Computed values

PW6B95-D3(BJ)//ωB97X-D3(BJ) run on the reactant complex of the gas-phase protolysis ScCl2F + HF → ScClF2 + HCl, singlet (remark: not checked against measurements) finished: 298 K enthalpy referenced to the isolated reactants = -73.1 kJ mol⁻¹